Calculations on Cs2SeI6 (Fm-3m) with r²SCAN+rVV10 yield a mean Bader charge (Cs) of 0.83 e, a mean Bader charge (Se) of 0.38 e and a mean Bader charge (I) of -0.34 e.

Calculations on monoclinic Na<sub>2</sub>SnIr<sub>2</sub>S<sub>6</sub> (C2/m, #12) with DFT (r2SCAN) yield a mean Bader charge (Na) of 0.87 e, a mean Bader charge (Sn) of 1.58 e, a mean Bader charge (Ir) of 0.62 e and a mean Bader charge (S) of -0.76 e.

Calculations on monoclinic La<sub>6</sub>Ni<sub>2</sub>Rh (P2<sub>1</sub>/c, #14) with DFT (r2SCAN) yield a mean Bader charge (La) of 0.84 e, a mean Bader charge (Ni) of -1.64 e and a mean Bader charge (Rh) of -1.74 e.

Calculations on trigonal Ba<sub>3</sub>Fe<sub>2</sub>IrO<sub>9</sub> (P-3m1, #164) with r²SCAN+U yield a mean Bader charge (Ba) of 1.60 e, a mean Bader charge (Fe) of 1.89 e, a mean Bader charge (Ir) of 2.19 e and a mean Bader charge (O) of -1.19 e.

Calculations on MgCd2ZnSe4 (I-4) with r²SCAN+rVV10 yield a mean Bader charge (Mg) of 1.64 e, a mean Bader charge (Cd) of 0.81 e, a mean Bader charge (Zn) of 0.84 e and a mean Bader charge (Se) of -1.03 e.

With r²SCAN+rVV10, we obtain for monoclinic C<sub>2</sub>H<sub>8</sub>Br<sub>3</sub>CdN (P2<sub>1</sub>/c, #14) a mean Bader charge (N) of -1.10 e, a mean Bader charge (H) of 0.17 e, a mean Bader charge (Cd) of 1.08 e, a mean Bader charge (C) of 0.25 e and a mean Bader charge (Br) of -0.62 e.

Calculations on triclinic C<sub>12</sub>H<sub>14</sub>O<sub>2</sub>S (P-1, #2) with r²SCAN+rVV10 yield a mean Bader charge (C) of 0.04 e, a mean Bader charge (H) of 0.05 e, a mean Bader charge (O) of -1.25 e and a mean Bader charge (S) of 1.36 e.

Calculations on orthorhombic CsCu<sub>2</sub>NbTe<sub>4</sub> (Pna2<sub>1</sub>, #33) with r²SCAN+rVV10 yield a mean Bader charge (Cs) of 0.79 e, a mean Bader charge (Cu) of 0.14 e, a mean Bader charge (Nb) of 1.31 e and a mean Bader charge (Te) of -0.59 e.

Calculations on rhombohedral YBiCr<sub>2</sub>O<sub>6</sub> (R3, #146) with r²SCAN+U yield a mean Bader charge (Y) of 2.25 e, a mean Bader charge (Bi) of 1.96 e, a mean Bader charge (Cr) of 1.86 e and a mean Bader charge (O) of -1.32 e.

With DFT (r2SCAN), we obtain for L12 Ni<sub>3</sub>Al a mean Bader charge (Ni) of -0.68 e and a mean Bader charge (Al) of 2.05 e.

With DFT (r2SCAN), we obtain for cubic HgTl (Pm-3m, #221) a mean Bader charge (Hg) of -0.24 e and a mean Bader charge (Tl) of 0.24 e.

Calculations on tetragonal Ca<sub>2</sub>Ni<sub>3</sub>PdAs<sub>4</sub> (P-4m2, #115) with DFT (r2SCAN) yield a mean Bader charge (Ca) of 1.42 e, a mean Bader charge (Ni) of -0.10 e, a mean Bader charge (Pd) of -0.40 e and a mean Bader charge (As) of -0.54 e.

Calculations on monoclinic Rh<sub>5</sub>IrIn<sub>6</sub> (P2/m, #10) with DFT (r2SCAN) yield a mean Bader charge (Rh) of -0.67 e, a mean Bader charge (Ir) of -1.03 e and a mean Bader charge (In) of 0.73 e.

Calculations on HfIr2Cu (P4/mmm) with DFT (r2SCAN) yield a mean Bader charge (Hf) of 1.84 e, a mean Bader charge (Ir) of -0.95 e and a mean Bader charge (Cu) of 0.06 e.

With r²SCAN+rVV10, we obtain for C12H8Br2O2S (C2/c) a mean Bader charge (C) of -0.04 e, a mean Bader charge (H) of 0.10 e, a mean Bader charge (O) of -1.38 e, a mean Bader charge (S) of 2.66 e and a mean Bader charge (Br) of -0.08 e.

Calculations on orthorhombic Mg<sub>6</sub>Zn<sub>2</sub>Al (Immm, #71) with DFT (r2SCAN) yield a mean Bader charge (Mg) of 1.35 e, a mean Bader charge (Zn) of -2.55 e and a mean Bader charge (Al) of -3.01 e.

With r²SCAN+rVV10, we obtain for Ba2Bi2S5 (C2/m) a mean Bader charge (Ba) of 1.49 e, a mean Bader charge (Bi) of 1.37 e and a mean Bader charge (S) of -1.14 e.

With DFT (r2SCAN), we obtain for trigonal LiCaAlH<sub>6</sub> (P-31c, #163) a mean Bader charge (Li) of 0.87 e, a mean Bader charge (Ca) of 1.57 e, a mean Bader charge (Al) of 2.37 e and a mean Bader charge (H) of -0.80 e.

With DFT (r2SCAN), we obtain for orthorhombic Ag<sub>2</sub>Bi<sub>2</sub>SeS<sub>3</sub> (Imm2, #44) a mean Bader charge (Ag) of 0.45 e, a mean Bader charge (Bi) of 1.32 e, a mean Bader charge (Se) of -0.78 e and a mean Bader charge (S) of -0.92 e.

With DFT (r2SCAN), we obtain for orthorhombic NbMnCoPt (Pmmm, #47) a mean Bader charge (Nb) of 1.19 e, a mean Bader charge (Mn) of 0.48 e, a mean Bader charge (Co) of -0.26 e and a mean Bader charge (Pt) of -1.41 e.

Calculations on orthorhombic BaTiSeS<sub>2</sub> (C222<sub>1</sub>, #20) with DFT (r2SCAN) yield a mean Bader charge (Ba) of 1.56 e, a mean Bader charge (Ti) of 1.78 e, a mean Bader charge (Se) of -1.10 e and a mean Bader charge (S) of -1.12 e.

Calculations on Sc4InSe6 (Cmcm) with DFT (r2SCAN) yield a mean Bader charge (Sc) of 1.73 e, a mean Bader charge (In) of 0.70 e and a mean Bader charge (Se) of -1.27 e.

Calculations on monoclinic LaAcCuSe<sub>4</sub> (P2<sub>1</sub>/m, #11) with r²SCAN+rVV10 yield a mean Bader charge (La) of 1.83 e, a mean Bader charge (Cu) of 0.34 e, a mean Bader charge (Ac) of 2.01 e and a mean Bader charge (Se) of -1.05 e.

With DFT (r2SCAN), we obtain for hcp Dy a mean Bader charge (Dy) of 0.01 e.

Calculations on tetragonal PdAl<sub>4</sub>Ge (I4<sub>1</sub>/amd, #141) with DFT (r2SCAN) yield a mean Bader charge (Pd) of -3.99 e, a mean Bader charge (Al) of 1.66 e and a mean Bader charge (Ge) of -2.64 e.

Calculations on HfZr2Pd4P4 (Pm) with DFT (r2SCAN) yield a mean Bader charge (Hf) of 1.84 e, a mean Bader charge (Zr) of 1.72 e, a mean Bader charge (Pd) of -0.38 e and a mean Bader charge (P) of -0.94 e.

With r²SCAN+U, we obtain for monoclinic RbCuCrF<sub>6</sub> (C2, #5) a mean Bader charge (Rb) of 0.94 e, a mean Bader charge (Cu) of 1.48 e, a mean Bader charge (Cr) of 2.07 e and a mean Bader charge (F) of -0.75 e.

With DFT (r2SCAN), we obtain for monoclinic TiPdSi (P2<sub>1</sub>/m, #11) a mean Bader charge (Ti) of 1.44 e, a mean Bader charge (Pd) of -1.04 e and a mean Bader charge (Si) of -0.40 e.

With r²SCAN+U, we obtain for monoclinic CrV<sub>2</sub>(PO<sub>4</sub>)<sub>3</sub> (C2/c, #15) a mean Bader charge (Cr) of 1.98 e, a mean Bader charge (V) of 2.06 e, a mean Bader charge (P) of 3.90 e and a mean Bader charge (O) of -1.48 e.

Calculations on orthorhombic CaZn<sub>3</sub> (Pnma, #62) with DFT (r2SCAN) yield a mean Bader charge (Ca) of 1.35 e and a mean Bader charge (Zn) of -0.45 e.

With r²SCAN+rVV10, we obtain for C9H14O5 (P21) a mean Bader charge (C) of 0.50 e, a mean Bader charge (H) of 0.09 e and a mean Bader charge (O) of -1.15 e.

With r²SCAN+rVV10, we obtain for monoclinic BaAg<sub>2</sub>SiTe<sub>3</sub>S (Cm, #8) a mean Bader charge (Ag) of 0.22 e, a mean Bader charge (Ba) of 1.46 e, a mean Bader charge (Si) of 1.47 e, a mean Bader charge (Te) of -0.70 e and a mean Bader charge (S) of -1.26 e.